{"formula": "NbS₂Cl₂", "sg": "C2/m, no. 12", "case": "nanosheet, 2 monolayers", "xc": "PBE+D3(BJ)", "EA [eV]": 4.05}
{"formula": "WMoSi₄", "sg": "Cmmm, no. 65", "xc": "PBE", "mean atomic volume [Å³ per atom]": 13.6}
{"formula": "AlB2-type CaGa₂ (112̄0)", "sg": "P6/mmm, no. 191", "case": "8.6 Å thick film", "xc": "PBEsol", "E_vac − E_F [eV]": 3.97}
{"formula": "SnZnSSe", "sg": "R3m", "case": "sheet, 3 layers", "xc": "MS2", "remark": "doubtful", "EA [eV]": 4.00}
{"formula": "Hg₂ZnTe₃ (010)", "sg": "Imm2, no. 44", "case": "13.3 Å thick film", "xc": "HSE06", "EA [eV]": 4.06}
{"formula": "InAl₃AsP₃", "sg": "Cm, no. 8", "xc": "PBEsol", "calculated density [g/cm³]": 3.412, "mean nearest-neighbor separation [Å]": 2.397, "lattice parameter a [Å]": 7.940, "length of lattice vector b [Å]": 7.951, "lattice parameter c [Å]": 6.861, "lattice angle β of the conventional cell [degrees]": 125.2}
{"formula": "brookite TiO2", "sg": "Pbca", "case": "(010) surface, 4.6 Å film", "xc": "PBE", "EA [eV]": 4.77, "observed": "TiO2 (rutile, P42/mnm): electron affinity = 3.9 eV (approximate)"}
{"formula": "Si₂CGe", "sg": "Pmm2, no. 25", "case": "substitutional P on the Si site (next to 2 C), on 1 of 16 sublattice sites", "xc": "PBE", "lattice parameter a [Å]": 3.491, "length of lattice vector b [Å]": 3.572, "lattice parameter c [Å]": 5.067, "⟨d⟩ from the doped site to its 2 NNs [Å]": 1.962, "change in average atomic volume [%]": -0.188}
{"formula": "Ge", "sg": "P6₃/mmc, no. 194", "xc": "LDA (VWN)", "electronic density of states near the Fermi level (within about 0.2 eV) [states/eV per atom]": 0.444, "average v_F [10⁵ m/s]": 12.35}
{"formula": "WHfSe₄", "sg": "Cm, no. 8", "case": "nanosheet, 2 monolayers", "xc": "LDA", "E_vac − E_F [eV]": 5.85}
{"formula": "LaTe₃", "sg": "Cmcm, no. 63", "case": "nanosheet, thickness 1 layer", "xc": "LDA", "remark": "doubtful", "electronic density of states near the Fermi level (within about 0.2 eV) [states/eV per atom]": 0.240}
{"formula": "WVO4", "sg": "Cmmm", "case": "(100) surface, 9.9 Å film", "xc": "PBEsol", "remark": "not the ground state", "surface energy γ [J m⁻²]": 1.28}
{"formula": "HfSnS₄", "sg": "C2/m, no. 12", "case": "nanosheet, 2 monolayers", "xc": "PBE+D3(BJ)", "cleavage energy [J m⁻²]": 0.36}
{"formula": "NaCuCo₂O₄", "sg": "P1̄, no. 2", "xc": "revPBE", "mean atomic volume [Å³ per atom]": 9.7}
{"formula": "SiGeO₄", "sg": "P4̄m2, no. 115", "case": "neutral vacant Si site, supercell of 24 atoms", "xc": "LDA", "net spin magnetic moment per cell [μB]": 4, "highest spin moment of any atom [μB]": 0.738}
{"formula": "Li₃Sb", "sg": "P6₃/mmc, no. 194", "case": "substitutional Mg on the Li site (9-fold site), 4.17% Mg doping", "xc": "LDA", "lattice parameter a [Å]": 4.581, "lattice parameter c [Å]": 8.135, "⟨d⟩ from the doped site to its 9 NNs [Å]": 2.929, "change in average atomic volume [%]": 0.961}
{"formula": "rock-salt NbC", "sg": "Fm-3m", "case": "(001) surface, 4.5 Å film", "xc": "PBE", "E_vac − E_F [eV]": 3.31, "observed": "NbC (Fm-3m): work function = 3.8 eV"}
{"formula": "Mo₄S₃Se₂Te₃", "sg": "Cm, no. 8", "case": "substitutional I on the Te site (site 1 of 3), 8.33% I doping", "xc": "PBE+D3(BJ)", "lattice parameter a [Å]": 26.47, "length of lattice vector b [Å]": 3.311, "lattice parameter c [Å]": 5.671, "⟨d⟩ from the doped site to its 3 NNs [Å]": 2.787, "change in average atomic volume [%]": -0.232}
{"formula": "cotunnite (PbCl₂)", "xc": "WC", "calculated electronic band gap [eV]": 3.74, "observed": "band gap = 4.86 eV (orthorhombic, 5 K, from n=1 and n=2 excitons, assumed hydrogenic, exciton series)"}
{"formula": "ZnCdV2O7", "sg": "C2", "xc": "PBEsol", "v_t (polycrystal) [km/s]": 2.290, "Debye temperature Θ_D from the average sound velocity [K]": 328.3}
{"formula": "CrTiN₂ (110)", "sg": "P4/mmm, no. 123", "case": "6.2 Å thick film", "xc": "PBEsol", "magnetization M [μB per atom]": 0.68}
{"formula": "PtO (101)", "sg": "P4₂/mmc, no. 131", "case": "5.3 Å thick film", "xc": "r2SCAN", "surface energy γ [J m⁻²]": 0.98}
{"formula": "wurtzite MgO (101̄0)", "sg": "P6₃mc, no. 186", "case": "5.7 Å thick film", "xc": "PBEsol", "surface energy γ [J m⁻²]": 1.34, "observed": "MgO (phase not stated): surface energy = 1.2 J/m² (single crystal, 77 K, approximate mean effective surface energy to initiate cleavage, pre-cracked and tested at -196 C, double-cantilever beam cleavage)"}
{"formula": "zinc-blende BP (110)", "case": "16.0 Å thick film", "xc": "PBEsol", "EA [eV]": 5.21}